Relaxed structures from a DFT study of Be on Si's site next to P on Si's site in SiC (P63mc)

They can include metastable forms and reference structures, such as a clean host or a free molecule. Learned potentials proposed many of the starting structures, and made any amorphous part.

A periodic cell (BeC200PSi198, net moment 1 μB), relaxed in HSE06:
400
Lattice="15.3638 0 0 -7.6819 13.3055 0 0 0 20.1123" pbc="T T T"
Si 0 -0.001 -0.001
Si 3.072 -0.001 -0.001
Si 6.145 0 -0.001
Si 9.218 0 0
Si 12.291 0 0
Si -1.537 2.661 0
Si 4.61 2.661 -0.002
Si 7.681 2.661 0
Si 10.754 2.661 0
Si -3.073 5.323 0
Si -0.001 5.323 0
Si 3.073 5.322 0
Si 6.146 5.323 0
Si 9.218 5.323 0
Si -4.61 7.984 0.001
Si -1.537 7.984 0
Si 1.536 7.984 0.001
Si 4.609 7.984 0.001
Si 7.682 7.984 0.001
Si -6.146 10.644 0
Si -3.074 10.644 0
Si -0.001 10.645 0
Si 3.072 10.644 0.001
Si 6.146 10.644 0.001
C -0.001 0 1.884
C 3.072 -0.001 1.883
C 6.146 0 1.884
C 9.218 0 1.886
C 12.291 0 1.885
C -1.537 2.661 1.885
C 1.535 2.662 1.883
C 4.61 2.661 1.884
C 7.681 2.661 1.886
C 10.754 2.662 1.886
C -3.073 5.323 1.886
C -0.001 5.323 1.886
C 3.072 5.322 1.886
C 6.145 5.323 1.886
C 9.218 5.323 1.886
C -4.609 7.985 1.886
C -1.537 7.984 1.885
C 1.535 7.984 1.887
C 4.609 7.984 1.886
C 7.682 7.984 1.886
C -6.146 10.644 1.883
C -3.073 10.644 1.883
C -0.001 10.645 1.884
C 3.072 10.644 1.886
C 6.145 10.645 1.885
Si -0.001 1.773 2.514
Si 3.072 1.774 2.508
Si 6.145 1.773 2.515
Si 9.218 1.774 2.514
Si 12.291 1.774 2.514
Si -1.537 4.436 2.514
Si 1.535 4.435 2.514
Si 4.609 4.435 2.514
Si 7.682 4.436 2.515
Si 10.754 4.436 2.515
Si -3.074 7.099 2.516
Si -0.002 7.098 2.516
Si 3.072 7.097 2.515
Si 6.146 7.098 2.516
Si 9.219 7.099 2.517
Si -4.61 9.76 2.521
Si -1.538 9.758 2.517
Si 1.535 9.759 2.516
Si 4.61 9.758 2.516
Si 7.683 9.759 2.52
Si -6.147 12.415 2.515
Si -3.072 12.416 2.514
Si -0.001 12.418 2.515
Si 3.072 12.418 2.515
Si 6.146 12.418 2.515
C -0.001 1.774 4.405
C 3.072 1.78 4.398
C 6.146 1.772 4.408
C 9.218 1.774 4.406
C 12.29 1.774 4.406
C -1.538 4.436 4.407
C 1.535 4.435 4.407
C 4.609 4.435 4.407
C 7.682 4.435 4.408
C 10.754 4.436 4.407
C -3.074 7.098 4.408
C -0.002 7.098 4.409
C 3.072 7.096 4.407
C 6.146 7.097 4.407
C 9.219 7.098 4.409
C -4.61 9.76 4.407
C -1.539 9.76 4.403
C 1.534 9.759 4.41
C 4.609 9.759 4.408
C 7.685 9.761 4.406
C -6.148 12.416 4.403
C -3.071 12.416 4.402
C -0.001 12.419 4.408
C 3.072 12.419 4.406
C 6.145 12.419 4.406
Si 9.218 0 5.026
Si 12.292 -0.001 5.027
Si -1.537 2.661 5.027
Si 1.535 2.659 5.026
Si 4.609 2.659 5.026
Si 7.682 2.661 5.028
Si 10.755 2.662 5.027
Si -3.074 5.325 5.027
Si -0.002 5.323 5.027
Si 3.072 5.322 5.027
Si 6.146 5.324 5.027
Si 9.219 5.326 5.028
Si -4.609 7.992 5.031
Si -1.54 7.99 5.029
Si 1.535 7.984 5.028
Si 4.61 7.985 5.027
Si 7.683 7.99 5.029
Si -0.007 10.644 5.031
Si 3.072 10.645 5.029
Si 6.15 10.644 5.032
Si -7.68 13.304 5.028
Si -4.61 13.294 5.008
Si -1.54 13.302 5.029
Si -6.137 10.648 5.065
Si -3.082 10.646 5.054
C 9.219 0 6.914
C 12.288 0.001 6.914
C 3.072 0.141 6.86
C 1.531 2.666 6.914
C 4.612 2.665 6.914
C 7.684 2.66 6.916
C 10.754 2.662 6.914
C 13.824 2.661 6.914
C -3.075 5.324 6.914
C -0.003 5.325 6.915
C 3.072 5.321 6.914
C 6.146 5.324 6.914
C 9.22 5.325 6.916
C -4.607 7.992 6.922
C -1.541 7.987 6.923
C 1.535 7.984 6.915
C 4.609 7.984 6.914
C 7.683 7.985 6.915
C -0.003 10.65 6.924
C 3.071 10.646 6.916
C 6.143 10.649 6.918
C -6.144 10.659 6.92
C -3.073 10.654 6.905
C -1.531 13.299 6.921
C 7.674 13.304 6.913
Si 1.516 0.877 7.549
Si 7.683 0.882 7.54
Si 10.755 0.887 7.541
Si 13.825 0.884 7.541
Si -0.007 3.55 7.542
Si 3.071 3.545 7.542
Si 6.15 3.55 7.543
Si 9.22 3.55 7.541
Si 12.29 3.55 7.541
Si -1.542 6.215 7.54
Si 1.535 6.21 7.541
Si 4.609 6.21 7.541
Si 7.685 6.215 7.541
Si 10.756 6.22 7.539
Si -3.079 8.915 7.52
Si -0.002 8.873 7.539
Si 3.073 8.872 7.54
Si 6.148 8.875 7.539
Si 9.222 8.905 7.534
Si -1.577 11.513 7.524
Si 1.533 11.532 7.539
Si 4.611 11.531 7.54
Si 7.711 11.52 7.536
Si 4.626 0.879 7.551
Be -4.596 11.311 7.614
C 1.542 0.87 9.435
C 4.611 0.886 9.437
C 7.676 0.874 9.434
C 10.753 0.887 9.434
C 13.828 0.886 9.435
C -0.001 3.547 9.435
C 3.072 3.545 9.434
C 6.146 3.547 9.435
C 9.219 3.549 9.434
C 12.291 3.551 9.434
C -1.545 6.222 9.434
C 1.535 6.209 9.434
C 4.609 6.209 9.434
C 7.682 6.21 9.434
C 10.762 6.223 9.434
C 0.001 8.87 9.435
C 3.072 8.871 9.434
C 6.146 8.871 9.434
C 9.216 8.871 9.434
C 1.522 11.532 9.435
C 4.609 11.532 9.435
C 7.697 11.531 9.435
C -3.073 8.939 9.457
C -4.548 11.491 9.467
C -1.594 11.498 9.459
Si -6.125 10.643 10.048
Si -4.598 13.28 10.041
Si 6.135 0.004 10.062
Si 9.218 -0.001 10.056
Si 12.292 -0.001 10.055
Si 1.539 2.653 10.054
Si 4.608 2.662 10.055
Si 7.68 2.659 10.055
Si 10.755 2.661 10.055
Si 13.827 2.659 10.055
Si -3.074 5.324 10.056
Si -0.002 5.325 10.054
Si 3.073 5.321 10.054
Si 6.146 5.323 10.054
Si 9.219 5.327 10.054
Si -1.529 7.992 10.061
Si 1.54 7.981 10.055
Si 4.611 7.984 10.054
Si 7.681 7.986 10.052
Si 10.74 7.994 10.058
Si -0.002 10.633 10.062
Si 3.071 10.644 10.054
Si 6.154 10.645 10.052
P -3.096 10.659 10.05
Si 7.683 13.299 10.055
C -0.001 0 11.942
C 3.072 0.002 11.936
C 6.147 0 11.942
C 9.219 0 11.942
C 12.291 0 11.942
C -1.537 2.661 11.942
C 1.536 2.659 11.94
C 4.609 2.661 11.941
C 7.682 2.66 11.941
C 10.755 2.661 11.942
C -3.073 5.322 11.941
C -0.001 5.322 11.94
C 3.072 5.321 11.941
C 6.145 5.322 11.941
C 9.219 5.323 11.94
C -4.609 7.983 11.94
C -1.536 7.982 11.942
C 1.537 7.982 11.941
C 4.609 7.983 11.941
C 7.681 7.983 11.941
C -3.066 10.64 11.881
C 0.002 10.644 11.942
C 3.072 10.645 11.941
C 6.146 10.644 11.941
C 9.214 10.642 11.942
Si -0.001 1.773 12.57
Si 3.072 1.774 12.568
Si 6.146 1.778 12.571
Si 9.219 1.774 12.571
Si 12.291 1.773 12.571
Si -1.537 4.434 12.57
Si 1.537 4.433 12.569
Si 4.609 4.435 12.57
Si 7.682 4.436 12.569
Si 10.754 4.435 12.571
Si -3.074 7.093 12.571
Si 0.004 7.093 12.571
Si 3.074 7.095 12.57
Si 6.145 7.096 12.57
Si 9.214 7.095 12.57
Si -4.622 9.753 12.56
Si -1.524 9.75 12.564
Si 1.541 9.755 12.572
Si 4.61 9.757 12.569
Si 7.68 9.757 12.57
Si -6.147 12.418 12.567
Si -3.076 12.431 12.56
Si 0.003 12.42 12.572
Si 3.074 12.418 12.571
Si 6.146 12.418 12.57
C -4.603 9.76 14.45
C -3.073 12.411 14.449
C 0 1.774 14.462
C 3.073 1.773 14.461
C 6.145 1.773 14.461
C 9.218 1.774 14.462
C 12.291 1.774 14.462
C -1.537 4.435 14.462
C 1.536 4.435 14.461
C 4.609 4.435 14.462
C 7.682 4.435 14.461
C 10.754 4.435 14.462
C -3.073 7.096 14.46
C 0 7.096 14.461
C 3.073 7.096 14.462
C 6.145 7.096 14.462
C 9.219 7.097 14.461
C -1.541 9.76 14.452
C 1.536 9.757 14.462
C 4.609 9.757 14.461
C 7.682 9.757 14.462
C -6.146 12.419 14.459
C 0.001 12.418 14.461
C 3.073 12.418 14.462
C 6.145 12.418 14.462
Si -0.001 0 15.083
Si 3.071 -0.001 15.079
Si 6.146 -0.001 15.08
Si 9.22 0 15.084
Si 12.291 0 15.084
Si -1.536 2.661 15.084
Si 1.536 2.661 15.083
Si 4.608 2.661 15.084
Si 7.682 2.661 15.084
Si 10.755 2.661 15.084
Si -3.073 5.321 15.084
Si 0 5.321 15.084
Si 3.073 5.322 15.083
Si 6.145 5.322 15.084
Si 9.218 5.322 15.084
Si -4.608 7.983 15.08
Si -1.537 7.982 15.081
Si 1.537 7.983 15.084
Si 4.609 7.983 15.084
Si 7.681 7.983 15.084
Si -6.146 10.646 15.079
Si -3.073 10.644 15.083
Si 0 10.645 15.081
Si 3.074 10.644 15.084
Si 6.145 10.644 15.084
C 0 0 16.968
C 3.074 -0.001 16.965
C 6.144 -0.001 16.965
C 9.218 0 16.969
C 12.291 0 16.97
C -1.537 2.661 16.969
C 1.536 2.661 16.969
C 4.609 2.661 16.969
C 7.682 2.661 16.969
C 10.754 2.661 16.97
C -3.073 5.323 16.969
C 0 5.322 16.969
C 3.073 5.322 16.969
C 6.145 5.322 16.969
C 9.218 5.322 16.969
C -4.609 7.985 16.965
C -1.537 7.985 16.966
C 1.536 7.983 16.969
C 4.609 7.983 16.969
C 7.682 7.983 16.969
C -6.144 10.643 16.965
C -3.073 10.644 16.966
C -0.001 10.644 16.966
C 3.073 10.644 16.969
C 6.145 10.644 16.969
Si 1.537 0.886 17.597
Si 4.609 0.887 17.597
Si 7.681 0.887 17.597
Si 10.755 0.887 17.599
Si 13.827 0.887 17.599
Si 0 3.548 17.598
Si 3.073 3.548 17.598
Si 6.145 3.548 17.599
Si 9.218 3.548 17.599
Si 12.291 3.548 17.599
Si -1.536 6.209 17.598
Si 1.536 6.209 17.599
Si 4.609 6.209 17.599
Si 7.682 6.209 17.599
Si 10.754 6.21 17.598
Si -3.073 8.87 17.598
Si 0 8.87 17.598
Si 3.073 8.87 17.599
Si 6.145 8.87 17.599
Si 9.218 8.87 17.598
Si -4.61 11.531 17.597
Si -1.537 11.531 17.598
Si 1.536 11.531 17.598
Si 4.609 11.531 17.599
Si 7.682 11.531 17.597
C 1.537 0.887 19.488
C 4.609 0.887 19.488
C 7.681 0.887 19.489
C 10.754 0.887 19.49
C 13.827 0.887 19.49
C -0.001 3.549 19.489
C 3.073 3.548 19.49
C 6.146 3.548 19.49
C 9.218 3.549 19.49
C 12.291 3.549 19.49
C -1.537 6.21 19.489
C 1.536 6.209 19.49
C 4.609 6.209 19.49
C 7.682 6.209 19.49
C 10.754 6.21 19.489
C -3.073 8.87 19.488
C 0 8.87 19.489
C 3.072 8.87 19.491
C 6.145 8.87 19.49
C 9.218 8.87 19.488
C -4.609 11.531 19.487
C -1.537 11.531 19.488
C 1.536 11.531 19.489
C 4.609 11.531 19.49
C 7.682 11.531 19.488
Si 1.536 2.661 20.11

A periodic cell (BeC200PSi198, charge -1), relaxed in HSE06:
400
Lattice="15.3638 0 0 -7.6819 13.3055 0 0 0 20.1123" pbc="T T T"
Si 0.001 -0.001 0.003
Si 3.072 -0.001 0.005
Si 6.144 0 0.003
Si 9.217 0 0.001
Si 12.291 0 0.002
Si -1.536 2.661 0.002
Si 1.536 2.66 0.002
Si 4.609 2.66 0.002
Si 7.681 2.661 0.002
Si 10.754 2.661 0.001
Si -3.073 5.323 0.001
Si 0 5.322 0.002
Si 3.073 5.322 0.002
Si 6.145 5.322 0.002
Si 9.218 5.323 0.002
Si -4.61 7.985 0.003
Si -1.538 7.984 0.002
Si 1.535 7.984 0.002
Si 4.609 7.984 0.002
Si 7.683 7.984 0.002
Si -6.145 10.645 0.005
Si -3.074 10.645 0.004
Si -0.001 10.645 0.002
Si 3.072 10.645 0.002
Si 6.146 10.645 0.002
C 0.001 -0.001 1.886
C 3.072 0 1.885
C 6.144 0 1.886
C 9.217 0 1.886
C 12.291 0 1.886
C -1.536 2.661 1.886
C 1.536 2.661 1.884
C 4.609 2.661 1.885
C 7.681 2.661 1.886
C 10.754 2.661 1.886
C -3.073 5.323 1.886
C -0.001 5.323 1.886
C 3.072 5.322 1.886
C 6.145 5.323 1.886
C 9.218 5.323 1.886
C -4.609 7.985 1.886
C -1.537 7.984 1.884
C 1.535 7.984 1.887
C 4.609 7.984 1.886
C 7.682 7.984 1.885
C -6.145 10.645 1.885
C -3.074 10.645 1.885
C -0.001 10.645 1.884
C 3.072 10.645 1.886
C 6.146 10.645 1.884
Si 0.001 1.772 2.519
Si 3.072 1.771 2.523
Si 6.143 1.772 2.519
Si 9.217 1.774 2.516
Si 12.292 1.774 2.516
Si -1.537 4.435 2.517
Si 1.536 4.433 2.518
Si 4.609 4.434 2.518
Si 7.682 4.435 2.517
Si 10.754 4.436 2.516
Si -3.074 7.099 2.518
Si -0.003 7.098 2.518
Si 3.072 7.097 2.517
Si 6.147 7.098 2.518
Si 9.219 7.099 2.519
Si -4.61 9.761 2.527
Si -1.539 9.759 2.52
Si 1.534 9.759 2.518
Si 4.61 9.759 2.518
Si 7.684 9.76 2.523
Si -6.143 12.417 2.53
Si -3.077 12.418 2.527
Si -0.003 12.418 2.518
Si 3.072 12.419 2.517
Si 6.148 12.418 2.519
C 0 1.774 4.407
C 3.072 1.772 4.404
C 6.145 1.773 4.409
C 9.218 1.774 4.407
C 12.291 1.774 4.406
C -1.537 4.435 4.407
C 1.535 4.435 4.408
C 4.609 4.435 4.407
C 7.682 4.435 4.408
C 10.754 4.436 4.407
C -3.074 7.097 4.408
C -0.003 7.097 4.409
C 3.072 7.097 4.407
C 6.146 7.096 4.407
C 9.219 7.098 4.409
C -4.61 9.759 4.408
C -1.538 9.758 4.401
C 1.534 9.759 4.409
C 4.608 9.759 4.407
C 7.683 9.759 4.404
C -6.143 12.417 4.411
C -3.075 12.419 4.408
C -0.001 12.419 4.408
C 3.072 12.419 4.407
C 6.146 12.419 4.407
Si 9.216 -0.001 5.028
Si -1.534 2.659 5.029
Si 1.541 2.656 5.034
Si 4.603 2.656 5.033
Si 7.679 2.66 5.03
Si 10.755 2.661 5.028
Si -3.073 5.325 5.028
Si -0.001 5.323 5.03
Si 3.072 5.321 5.028
Si 6.144 5.323 5.029
Si 9.218 5.326 5.03
Si -4.609 7.995 5.035
Si -1.541 7.992 5.033
Si 1.534 7.985 5.028
Si 4.61 7.985 5.028
Si 7.683 7.991 5.033
Si -0.009 10.644 5.033
Si 3.072 10.645 5.03
Si 6.152 10.644 5.034
Si -7.673 13.301 5.035
Si -1.546 13.3 5.035
Si 4.612 13.304 5.029
Si -6.138 10.65 5.079
Si -3.082 10.65 5.065
Si -4.61 13.296 5.079
C 0.001 -0.001 6.914
C 3.074 0.006 6.92
C 9.218 0.001 6.915
C 12.291 0.002 6.914
C 1.531 2.662 6.918
C 4.614 2.663 6.917
C 7.682 2.66 6.916
C 10.754 2.661 6.914
C 13.826 2.661 6.914
C -3.074 5.322 6.915
C -0.004 5.323 6.917
C 3.072 5.323 6.914
C 6.147 5.322 6.915
C 9.22 5.323 6.916
C -4.607 7.988 6.921
C -1.543 7.983 6.924
C 1.534 7.985 6.915
C 4.608 7.984 6.914
C 7.683 7.978 6.917
C -3.069 10.642 6.903
C 3.07 10.647 6.917
C 6.142 10.649 6.918
C 9.214 10.64 6.92
C -0.003 10.65 6.924
C -1.539 13.302 6.921
Si 1.57 0.857 7.527
Si 4.574 0.862 7.527
Si 7.672 0.88 7.537
Si 10.755 0.886 7.539
Si 13.838 0.881 7.538
Si 0.003 3.545 7.539
Si 3.072 3.541 7.536
Si 6.141 3.546 7.539
Si 9.218 3.549 7.54
Si 12.292 3.548 7.539
Si -1.54 6.215 7.538
Si 1.535 6.209 7.539
Si 4.609 6.209 7.539
Si 7.682 6.214 7.539
Si 10.756 6.221 7.537
Si -3.083 8.926 7.515
Si -0.007 8.874 7.536
Si 3.072 8.872 7.539
Si 6.152 8.875 7.536
Si 9.222 8.913 7.527
Be -4.599 11.525 7.519
Si -1.59 11.513 7.515
Si 1.53 11.532 7.538
Si 4.614 11.531 7.539
Si 7.725 11.518 7.527
C 1.546 0.872 9.432
C 4.609 0.889 9.432
C 7.675 0.874 9.434
C 10.753 0.886 9.434
C 13.83 0.886 9.434
C 0 3.548 9.434
C 3.072 3.547 9.433
C 6.145 3.548 9.434
C 9.219 3.548 9.434
C 12.291 3.55 9.434
C -1.545 6.222 9.434
C 1.535 6.21 9.434
C 4.609 6.21 9.434
C 7.682 6.21 9.434
C 10.762 6.222 9.434
C 0 8.87 9.435
C 3.072 8.871 9.434
C 6.146 8.871 9.433
C 9.216 8.87 9.432
C 1.521 11.532 9.434
C 4.61 11.532 9.434
C 7.7 11.531 9.432
C -3.075 8.94 9.456
C -4.548 11.496 9.483
C -1.597 11.499 9.456
Si 1.541 2.647 10.047
Si 4.607 2.657 10.049
Si 7.685 7.988 10.049
Si -6.114 10.647 10.035
Si 6.16 10.648 10.047
P -3.107 10.664 10.041
Si -7.672 13.3 10.045
Si -4.596 13.277 10.035
Si 6.127 0.006 10.052
Si 9.216 0 10.053
Si 12.294 0 10.051
Si -1.535 2.659 10.051
Si 7.678 2.658 10.051
Si 10.755 2.661 10.052
Si -3.074 5.324 10.053
Si -0.002 5.324 10.051
Si 3.073 5.319 10.051
Si 6.146 5.322 10.051
Si 9.219 5.327 10.051
Si -1.533 7.995 10.057
Si 1.538 7.982 10.052
Si 4.612 7.985 10.051
Si 10.74 7.997 10.052
Si -0.009 10.635 10.057
Si 3.071 10.645 10.051
C 0 0 11.939
C 3.072 0.006 11.94
C 6.146 0 11.939
C 9.218 0 11.941
C 12.291 0 11.941
C -1.536 2.661 11.941
C 1.536 2.661 11.939
C 4.609 2.662 11.94
C 7.682 2.66 11.94
C 10.755 2.661 11.941
C -3.073 5.322 11.941
C -0.001 5.322 11.94
C 3.072 5.322 11.94
C 6.145 5.322 11.941
C 9.219 5.323 11.94
C -4.609 7.983 11.939
C -1.535 7.982 11.941
C 1.537 7.983 11.941
C 4.609 7.984 11.94
C 7.681 7.983 11.94
C -3.064 10.639 11.881
C 0.002 10.644 11.941
C 3.072 10.645 11.94
C 6.146 10.645 11.939
C 9.213 10.642 11.94
Si 0.001 1.772 12.566
Si 3.072 1.774 12.567
Si 6.144 1.777 12.567
Si 9.218 1.775 12.568
Si 12.292 1.774 12.568
Si -1.536 4.434 12.568
Si 1.537 4.433 12.566
Si 4.609 4.435 12.567
Si 7.681 4.436 12.567
Si 10.754 4.435 12.568
Si -3.074 7.095 12.568
Si 0.003 7.094 12.569
Si 3.074 7.095 12.568
Si 6.146 7.097 12.567
Si 9.215 7.097 12.567
Si -4.622 9.756 12.556
Si -1.526 9.752 12.562
Si 1.54 9.756 12.569
Si 4.611 9.758 12.566
Si 7.682 9.758 12.567
Si -6.144 12.418 12.562
Si -3.078 12.431 12.556
Si 0.001 12.42 12.568
Si 3.074 12.419 12.568
Si 6.148 12.418 12.566
C -4.603 9.761 14.449
C -3.072 12.411 14.449
C 0 1.774 14.461
C 3.073 1.775 14.462
C 6.145 1.774 14.461
C 9.218 1.774 14.461
C 12.291 1.774 14.462
C -1.536 4.435 14.461
C 1.536 4.435 14.46
C 4.609 4.435 14.461
C 7.682 4.435 14.461
C 10.755 4.435 14.461
C -3.073 7.096 14.46
C 0 7.097 14.461
C 3.073 7.096 14.461
C 6.145 7.096 14.461
C 9.219 7.097 14.461
C -1.54 9.76 14.452
C 1.536 9.757 14.461
C 4.609 9.758 14.46
C 7.681 9.757 14.462
C -6.146 12.419 14.459
C 0.001 12.419 14.46
C 3.073 12.419 14.461
C 6.145 12.418 14.461
Si 0 0 15.081
Si 3.071 -0.001 15.077
Si 6.145 -0.001 15.079
Si 9.219 0 15.082
Si 12.292 0 15.082
Si -1.536 2.66 15.082
Si 1.536 2.661 15.082
Si 4.608 2.662 15.083
Si 7.682 2.661 15.082
Si 10.755 2.661 15.083
Si -3.073 5.321 15.082
Si 0 5.321 15.082
Si 3.073 5.322 15.082
Si 6.145 5.323 15.082
Si 9.218 5.323 15.082
Si -4.608 7.984 15.079
Si -1.537 7.983 15.08
Si 1.537 7.983 15.083
Si 4.609 7.984 15.082
Si 7.681 7.984 15.083
Si -6.146 10.646 15.077
Si -3.073 10.645 15.082
Si 0 10.645 15.08
Si 3.074 10.645 15.082
Si 6.146 10.645 15.082
C 0 0 16.968
C 3.074 -0.001 16.965
C 6.144 -0.001 16.965
C 9.218 0 16.968
C 12.291 0 16.969
C -1.536 2.661 16.969
C 1.536 2.661 16.969
C 4.609 2.661 16.969
C 7.682 2.661 16.968
C 10.754 2.661 16.969
C -3.073 5.323 16.968
C 0 5.323 16.969
C 3.073 5.322 16.969
C 6.145 5.322 16.969
C 9.218 5.323 16.969
C -4.609 7.985 16.965
C -1.537 7.985 16.966
C 1.536 7.983 16.969
C 4.609 7.984 16.969
C 7.682 7.983 16.969
C -6.144 10.644 16.965
C -3.073 10.644 16.966
C -0.001 10.644 16.966
C 3.073 10.644 16.969
C 6.145 10.644 16.969
Si 1.537 0.887 17.598
Si 4.608 0.887 17.598
Si 7.681 0.887 17.598
Si 10.755 0.887 17.599
Si 13.828 0.887 17.599
Si 0 3.548 17.599
Si 3.073 3.548 17.599
Si 6.145 3.548 17.599
Si 9.218 3.548 17.599
Si 12.291 3.548 17.599
Si -1.536 6.21 17.598
Si 1.536 6.209 17.599
Si 4.609 6.209 17.599
Si 7.682 6.21 17.599
Si 10.754 6.21 17.598
Si -3.073 8.871 17.598
Si 0 8.871 17.598
Si 3.073 8.87 17.599
Si 6.146 8.871 17.599
Si 9.218 8.871 17.598
Si -4.61 11.532 17.598
Si -1.537 11.532 17.598
Si 1.536 11.531 17.598
Si 4.609 11.532 17.599
Si 7.683 11.531 17.598
C 1.537 0.887 19.488
C 4.609 0.887 19.489
C 7.681 0.887 19.489
C 10.754 0.887 19.49
C 13.828 0.887 19.49
C 0 3.549 19.49
C 3.073 3.548 19.49
C 6.145 3.548 19.49
C 9.218 3.549 19.49
C 12.291 3.549 19.49
C -1.537 6.21 19.489
C 1.536 6.21 19.49
C 4.609 6.209 19.49
C 7.682 6.209 19.49
C 10.754 6.21 19.489
C -3.073 8.871 19.488
C -0.001 8.871 19.489
C 3.072 8.87 19.49
C 6.145 8.87 19.49
C 9.218 8.871 19.489
C -4.609 11.532 19.488
C -1.537 11.532 19.488
C 1.536 11.531 19.489
C 4.609 11.531 19.49
C 7.682 11.531 19.488
